Simulation summary

F_i in amorphous InGaZnO4 with a low mass density of 4.75 g/cm³, fluorine incorporated as fluoride, bridging gallium (2.06 Å) and indium (2.18 Å), defect charge -1
functional: DFT-r2SCAN
remark: a learned potential made the glass
highest harmonic LVM wavenumber of the defect in a rigid host: 339 cm⁻¹
Bader charge on that F atom: -0.80 e

Rh (rhodium metal) in Fm-3m, freestanding 0.4-nm-thick (110)-oriented thin film, 3 ML thick
functional: PBEsol on rescaled r2SCAN geometries
remark: this method missed its lab check on elements' work functions
electron work function: 4.49 eV

gaseous ZrEt⁻, triplet, anion of: ethylzirconium
functional: ωB97X-D3(BJ)
r(Zr-C) (center to ligand): 2.267 Å

amorphous phase of In-Ga-Zn-O with 2:2:1 cation stoichiometry, O atom (bonded to 3 In and 1 Ga; to 2 In and 1 Ga without the defect; 2.71 Å from the defect) at interstitial H (charge -1; as H on metal; nearest metals In at 1.9 Å, In at 2.0 Å, Ga at 2.8 Å, Ga at 3.0 Å and In at 3.3 Å)
functional: DFT-r2SCAN
remark: not checked against measurements; a learned potential made the glass; usually not the lowest form at this charge; without the cell's charged background, about 0.2 eV higher per unit of positive charge; with the core hole its sign may differ
initial-state oxygen 1s core-electron binding energy minus its mean value in the film without defects: 0.03 eV
initial-state O 1s core-level binding energy shift relative to the same atom in the defect-free structure: -0.03 eV

SiFI(ads) → SiI(ads) + F(ads) on NiSi(010) (Ni/Si termination, b < a < c)
functional: rev-vdW-DF2
remark: not checked against measurements
reaction energy with each species adsorbed separately: -0.15 eV

Pca2₁ ZrO2 with La on 6.25% and Nb on 6.25% of the cation sites, ε_biax = +2%, (001) film, one Zr28La2Nb2O64 SQS, monodomain, axes: 1 long, 3 along P (P = 0 in fluorite)
functional: r2SCAN+rVV10
remark: not checked against measurements
stiffness tensor element c11: 177 GPa
stiffness tensor element c22: 330 GPa
stiffness tensor element c33: 322 GPa
stiffness tensor element c23: 101 GPa
stiffness tensor element c13: 48 GPa
stiffness tensor element c12: 45 GPa

4-layer stack of GaS in AbbA BccB AbbA BccB stacking, anion positions in capital letters, lowest atomic plane first
functional: optB86b-vdW
remark: not checked against measurements
vertical distance between the adjacent surface atomic planes of layers 1 and 2, counted from the bottom: 3.116 Å
vertical distance between the adjacent surface atomic planes of layers 2 and 3, counted from the bottom: 3.113 Å
vertical distance between the adjacent surface atomic planes of layers 3 and 4, counted from the bottom: 3.117 Å

gas-phase dissociative electron attachment e⁻ + Ge(NMe2)2 → Ge(NMe2) + NMe2⁻
functional: ωB97M-V//ωB97X-D3(BJ)
remark: not checked against measurements
thermodynamic energy threshold E_thr at 0 K: 2.41 eV

bare Ru(0001), TiCl4 adsorbed on a full inhibitor layer of aniline (bound by aniline → C6H6N* + ½ H2; 1.9 per nm²), 1.57 nm² cell
functional: transition-state theory on r2SCAN+rVV10
remark: not checked against measurements; with estimated vibrations
Arrhenius activation energy of molecular desorption at 250 °C: 2.74 eV
log10 of the prefactor of molecular desorption in s⁻¹ at 250 °C: 17.5
common logarithm of k_des in s⁻¹ for the molecularly adsorbed species leaving intact at 150 °C: -15.1
common logarithm of k_des in s⁻¹ for the molecularly adsorbed species leaving intact at 250 °C: -8.8
common logarithm of k_des in s⁻¹ for the molecularly adsorbed species leaving intact at 350 °C: -4.6

the gas-phase reaction BH2(SiH3) → BH2 + SiH3
functional: PBE0-D3(BJ)
remark: not checked against measurements
DH_298 (bond dissociation enthalpy): 350.3 kJ/mol
reaction entropy at 298 K and 1 bar: 139 J/(mol K)

single ruthenium adatom on the (110) surface of molybdenum whose outermost layer is 25 at.% ruthenium
functional: r2SCAN+rVV10
remark: not checked against measurements; the added element's arrangement is assumed
adatom migration barrier for hopping in the most favorable direction: 0.882 eV

rutile-phase TiO2 containing 1 Al and 1 Ta in place of Ti atoms per 8 formula units, (101) epilayer commensurately strained on RuO2, most stable atomic arrangement identified, sp. gr. P1, crystallographic axes of ideal rutile
functional: PBEsol on r2SCAN+rVV10 geometries
remark: not checked against measurements; for one orientation of the dopants
site-averaged aa component of the Ta Born effective charge tensor: 7.30 e
mean tantalum dynamical effective charge along the b axis: 7.06 e
site-averaged BEC of Ta along c: 8.59 e
site-averaged aa component of the O Born effective charge tensor: -3.01 e
mean oxygen dynamical effective charge along the b axis: -2.89 e
site-averaged BEC of O along c: -3.40 e

clean Al(110) surface after uptake of 2.2 F atoms/nm², reaction F(g) → F(surface), 0.90 nm² surface cell
functional: RPBE//r2SCAN+rVV10
remark: r2SCAN+rVV10 missed its lab check
mean energy change of the reaction on going from zero to this coverage: -5.11 eV

vacant O site with 2 hydrogen atoms introduced, located close to where amorphous Al2O3 meets the (001) face of bixbyite In2O3, 1.2 Å into the a-Al2O3 from interface 1
functional: DFT-r2SCAN
remark: one site in one model; a lower structure may be missing; not checked against measurements
binding energy against dissociation into 2 free H atoms (positive = bound), with charge +2 conserved: 4.78 eV

B20 ruthenium monosilicide, interstitial aluminum atom, μi = μi(pure element) for every species
functional: DFT-HSE06
remark: an unsure finite-size correction; a lower state may be missing; not checked against measurements
formation energy ΔEf with the Fermi level at the center of the bandgap: 4.42 eV
defect charge state q (EF at midgap): 2 e
formation energy (charge +3, Fermi level at VBM): 3.35 eV
formation energy (charge +2, Fermi level at VBM): 3.66 eV
formation energy (charge +1, Fermi level at VBM): 4.39 eV

amorphous phase of In-Ga-Zn-O with 2:3:1 cation stoichiometry, O atom (bonded to 2 In and 1 Ga; 3.82 Å from the defect) at interstitial H (charge -1; as a hydroxyl; nearest metals Ga at 2.4 Å, In at 2.6 Å, Ga at 2.6 Å, In at 3.0 Å and Zn at 3.1 Å)
functional: DFT-r2SCAN
remark: not checked against measurements; a learned potential made the glass; metals trap two of the electrons, and in HSE06 such forms are almost never as stable as charge +1; without the cell's charged background, about 0.2 eV higher per unit of positive charge; with the core hole its sign may differ
initial-state oxygen 1s core-electron binding energy minus its mean value in the film without defects: -0.47 eV
initial-state O 1s core-level binding energy shift relative to the same atom in the defect-free structure: -0.06 eV

gas-phase ion-pair formation e⁻ + SiMe(NH2) → Si(NH2)⁺ + CH3⁻ + e⁻
functional: CCSD(T)//ωB97X-D3(BJ)
remark: not checked against measurements
thermodynamic energy threshold E_thr at 0 K: 9.86 eV

a-HfO2 (6.7 OH/nm²), phenylphosphonic acid adsorbed, 1.19 nm² supercell
functional: transition-state theory on ωB97M-V//r2SCAN+rVV10
remark: not checked against measurements; one patch of a glass that a learned potential made
Arrhenius activation energy of molecular desorption at 250 °C: 2.02 eV
common logarithm of k_des in s⁻¹ for the molecularly adsorbed species leaving intact at 150 °C: -4.0
common logarithm of k_des in s⁻¹ for the molecularly adsorbed species leaving intact at 250 °C: 0.6
common logarithm of k_des in s⁻¹ for the molecularly adsorbed species leaving intact at 350 °C: 3.8
common logarithm of k_des in s⁻¹ for the molecularly adsorbed species leaving intact at 450 °C: 6.0

Gd in place of Hf at the 180° domain wall on (010) in polar orthorhombic (Pca21) Hf0.5Zr0.5O2, with the tetragonal pattern kept and the polar layers in register, cations ordered in planes that alternate along c, charge -1, defect at (0, 0, 0) of the non-polar parent's cell, one defect per 53 Å² of wall, wall moving with oxygen staying in its cation tetrahedron
functional: r2SCAN on r2SCAN+rVV10 geometries
remark: not checked against measurements
barrier to domain-wall motion in the defect-free reference, same wall area: 0.158 eV

N2 at the mono-H-terminated Si(111) surface, one H per topmost Si, non-dissociative adsorption, θ = 0.87 nm⁻²
functional: r2SCAN+rVV10
remark: not checked against measurements
adsorption energy E_ads (negative = exothermic): -0.06 eV

the gas-phase dissociative ionization e⁻ + TaO(OH) → Ta(OH)⁺ + O + 2 e⁻
functional: r2SCAN-D4//ωB97X-D3(BJ)
remark: not checked against measurements; a ground state's spin is unsure
thermodynamic energy threshold E_thr at 0 K: 15.08 eV

methylated a-SiO2 (SiOCH model) with 2.8 Si-CH3 and 1.4 OH per nm², H2O adsorbed on a full inhibitor layer of butylphosphonic acid (bound by BuPO3H2 + OH* → PC4H10O3* + H2O; 0.7 per nm²), supercell area 1.45 nm², p_gas = 10 Pa
functional: transition-state theory on ωB97M-V//r2SCAN+rVV10
remark: r2SCAN+rVV10 missed its lab check on layers' densities and losses; one patch of a glass that a learned potential made; the slab may have a lower form
log10(θ) at adsorption-desorption equilibrium for the intact molecule, 250 °C, reactions ignored: -7.7

(112) symmetric tilt grain boundary with tilt axis [1-10] in C11b WSi2
functional: RPBE
remark: not checked against measurements
GBE (grain boundary energy): 1.518 J/m2

gas-phase dissociation TiCp2Me2⁻ → TiCpMe2⁻ + Cp
functional: ωB97M-V//ωB97X-D3(BJ)
remark: not checked against measurements
ΔE of dissociation at 0 K: 3.30 eV

anosovite-type tantalum(V) nitride, tin dopant on a tantalum site, 8f Wyckoff site, 6 N neighbours, mean distance 2.09 Å
functional: DFT-HSE06
remark: not checked against measurements
(3+/-) level relative to the valence band maximum: 0.64 eV
(3+/-) level's depth below the conduction band minimum: 1.63 eV

gas-phase dissociative electron attachment e⁻ + Rh(Me-amd)(CO)2 → Rh(Me-amd)(CO)⁻ + CO, Me-amd: N,N'-dimethylacetamidinato
functional: PBE0-D3(BJ)//ωB97X-D3(BJ)
remark: not checked against measurements
thermodynamic energy threshold E_thr at 0 K: 1.19 eV

isolated system of one neutral scandium atom and one neutral iodine atom, zero of energy at infinitely separated atoms, lowest electronic state obtained
functional: scalar-relativistic r2SCAN
remark: not checked against measurements
interaction energy at a separation of 0.25 Å: 11306.6 eV
interaction energy at a separation of 0.3 Å: 7306.0 eV
interaction energy at a separation of 0.35 Å: 4933.9 eV
interaction energy at a separation of 0.4 Å: 3468.7 eV
interaction energy at a separation of 0.45 Å: 2526.3 eV
interaction energy at a separation of 0.5 Å: 1883.9 eV

beta-silicon nitride in P63/m, oxygen dopant on a nitrogen site next to a missing nitrogen atom, charge +1, spin 1/2, on the N site with 3 Si at a mean 1.73 Å and the N site with 3 Si at a mean 1.74 Å, about Cs symmetry, nucleus: N with 3 Si at 1.75 to 1.77 Å, 3.89 Å from the atom with the most spin
functional: DFT-HSE06
remark: this charge is never the stable one
¹⁴N HFC principal value Aii (lowest in magnitude): 2.42 MHz
intermediate-magnitude principal value of the ¹⁴N hyperfine tensor: 2.43 MHz
largest-magnitude principal value of the ¹⁴N hyperfine tensor: 3.34 MHz
core spin-polarisation contribution to the ¹⁴N Fermi contact term: -0.08 MHz

reaction CoCp(CO)2* → CoCp(CO)* + CO* on Co/Si-terminated CoSi(100)
functional: r2SCAN+rVV10//rev-vdW-DF2
remark: the same calculation in rev-vdW-DF2 missed its lab check; the slab's lower magnetic state isn't used
activation energy (Ea) relative to the adsorbed reactant state: 0.32 eV
energy of the activated complex relative to the reactant in the gas phase: -2.18 eV

otherwise H-covered Si0.25Ge0.75(001)-2×1, strained to the lattice of Si (−3.0%), reaction SiHCl3(g) → SiHCl2* + Cl* (dissociative adsorption) at the two atoms of one dimer (bare Si and bare Si), 2.36 nm² cell
functional: transition-state theory on HSE06-D3(BJ)//r2SCAN+rVV10
remark: r2SCAN+rVV10 missed its lab check on barriers; a barrierless path may exist; one random arrangement of the alloy
log₁₀ of the rate of crossing the barrier from the gas, per free site, in s⁻¹, at p = 1 Torr and T = 300 °C: 3.8
log₁₀ of the rate of crossing the barrier from the gas, per free site, in s⁻¹, at p = 1 Torr and T = 400 °C: 3.4
log₁₀ of the rate of crossing the barrier from the gas, per free site, in s⁻¹, at p = 1 Torr and T = 500 °C: 3.1
log10 of the rate constant in s⁻¹ from the adsorbed state at 300 °C: 9.9
log10 of the rate constant in s⁻¹ from the adsorbed state at 400 °C: 10.2
log10 of the rate constant in s⁻¹ from the adsorbed state at 500 °C: 10.4

zinc-blende indium phosphide, interstitial fluorine atom
functional: r2SCAN+rVV10 with HSE06 band edges
remark: a lower state may be missing
highest stable defect charge state: 1 e
lowest thermodynamically stable charge state: -1 e

TiN (B1) Σ3(771)/(113)[1-10] ATGB
functional: DFT-PBEsol
remark: not checked against measurements
GBE (grain boundary energy): 1.718 J/m2